Computed values

Q: What does PET-MAD-S 1.6 (machine-learned potential) give for In2GeSTe2 in P3m1?
A: The elastic stiffness coefficient c<sub>44</sub> is 21.08 GPa, the Poisson's ratio (Hill) is 0.257, the polycrystalline longitudinal sound velocity is 2.993 km/s, the transverse sound velocity v<sub>t</sub> of the polycrystalline aggregate is 1.711 km/s and the Debye temperature from elastic wave velocities is 187.9 K.

Q: What does rigid-ion Morse (force field) give for BaSiO3 in R-3m?
A: The elastic stiffness coefficient c<sub>44</sub> is 49.83 GPa, the Poisson's ratio (Hill) is 0.300, the polycrystalline longitudinal sound velocity is 6.277 km/s, the transverse sound velocity v<sub>t</sub> of the polycrystalline aggregate is 3.352 km/s and the Debye temperature from elastic wave velocities is 482.7 K.

Task: estimate the EAM (force field) result for rhombohedral Pd<sub>6</sub>Cu in R-3.
Answer: elastic stiffness coefficient c<sub>44</sub> 43.38 GPa, Poisson's ratio (Hill) 0.377, polycrystalline longitudinal sound velocity 4.692 km/s, transverse sound velocity v<sub>t</sub> of the polycrystalline aggregate 2.082 km/s and Debye temperature from elastic wave velocities 287.7 K

Q: What does MACE-MPA-0 (machine-learned potential) give for trigonal Ca<sub>3</sub>Au<sub>2</sub>Cd<sub>2</sub>Sb<sub>4</sub> in P-3m1?
A: The elastic stiffness coefficient c<sub>44</sub> is 15.03 GPa, the Poisson's ratio (Hill) is 0.310, the polycrystalline longitudinal sound velocity is 3.218 km/s, the transverse sound velocity v<sub>t</sub> of the polycrystalline aggregate is 1.690 km/s and the Debye temperature from elastic wave velocities is 186.6 K.

Q: What does EAM (force field) give for rhombohedral Ti<sub>2</sub>MoCo<sub>6</sub>Ni<sub>3</sub> in R3m?
A: The elastic stiffness coefficient c<sub>44</sub> is 37.05 GPa, the Poisson's ratio (Hill) is 0.382, the polycrystalline longitudinal sound velocity is 4.911 km/s, the transverse sound velocity v<sub>t</sub> of the polycrystalline aggregate is 2.144 km/s and the Debye temperature from elastic wave velocities is 311.6 K.

Task: estimate the PET-OMAD-S (machine-learned potential) result for Pt3AgGa2 in P4/mmm.
Answer: elastic stiffness coefficient c<sub>44</sub> 50.99 GPa, Poisson's ratio (Hill) 0.383, polycrystalline longitudinal sound velocity 3.936 km/s, transverse sound velocity v<sub>t</sub> of the polycrystalline aggregate 1.717 km/s and Debye temperature from elastic wave velocities 234.4 K

Task: estimate the PET-MAD-S 1.6 (machine-learned potential) result for ZrTi7S8 in P-6m2.
Answer: elastic stiffness coefficient c<sub>44</sub> 99.35 GPa, Poisson's ratio (Hill) 0.233, polycrystalline longitudinal sound velocity 6.991 km/s, transverse sound velocity v<sub>t</sub> of the polycrystalline aggregate 4.124 km/s and Debye temperature from elastic wave velocities 547.5 K

Task: estimate the SevenNet-l3i5 (machine-learned potential) result for trigonal BaTiSe<sub>3</sub> in P3m1.
Answer: elastic stiffness coefficient c<sub>44</sub> 22.61 GPa, Poisson's ratio (Hill) 0.406, polycrystalline longitudinal sound velocity 3.462 km/s, transverse sound velocity v<sub>t</sub> of the polycrystalline aggregate 1.374 km/s and Debye temperature from elastic wave velocities 153.5 K